Q: What does r²SCAN shifted to the HSE06 gap give for BaSrZnN2 (I4mm)?
A: The index of refraction at 589 nm for light polarized perpendicular to the c-axis is 2.42 and the index of refraction along c at a wavelength of 589 nm is 3.15.

Task: estimate the r²SCAN result for Sn4Mn4Sm3 (Immm).
Answer: mean atomic volume 23.2 Å^3/atom